Calculated properties

Within r2SCAN, monoclinic Y₃SnSe₂ (space group C2/c, monoclinic) is found to have a net magnetic moment μ of 0.00 μB/atom.

CdZn11Ti24O60 (space group Imm2) was studied in r2SCAN, where its net magnetic moment μ equals 0.00 μB/atom.

Within r2SCAN, cubic ordered ZnSe₀.₈₇₅S₀.₁₂₅ (space group F-43m, cubic) is found to have a net magnetic moment μ of 0.00 μB/atom.

tetragonal La₂YAs₂ (space group P4/mbm, tetragonal) was studied in r2SCAN (remark: the magnetic order is undecided), where its net magnetic moment μ equals 0.12 μB/atom.

triclinic Al(SO₄)F (space group P-1, triclinic) was studied in r²SCAN+rVV10, where its net magnetic moment μ equals 0.00 μB/atom.

orthorhombic ordered Sn₀.₅Si₀.₅Se (space group Pmc2₁, orthorhombic) was studied in optB86b-vdW, where its net magnetic moment μ equals 0.00 μB/atom.

tetragonal Sb₂O(SO₄)₂ (space group P4₁2₁2, tetragonal) was studied in PBEsol, where its net magnetic moment μ equals 0.00 μB/atom.

monoclinic V₅Se₈ (space group C2/m, monoclinic) was studied in r²SCAN+rVV10, where its net magnetic moment μ equals 0.69 μB/atom.

Within r2SCAN, hexagonal YHSe (space group P-6m2, hexagonal) is found to have a net magnetic moment μ of 0.00 μB/atom.

orthorhombic BiInO₄ (space group Cmmm, orthorhombic) was studied in r²SCAN+rVV10, where its net magnetic moment μ equals 0.00 μB/atom.

Within r²SCANh, monoclinic Ag₈ScGa₇O₁₆ (space group C2/m, monoclinic) is found to have a net magnetic moment μ of 0.00 μB/atom.

Within r²SCANh, orthorhombic CaZn₇Sn₁₆O₄₀ (space group Fmm2, orthorhombic) is found to have a net magnetic moment μ of 0.00 μB/atom.